Calculated properties

formula; symmetry; theory; ΔEf [eV atom⁻¹]
Na₂Ga₂S₃Se; C2; PBEsol; -0.94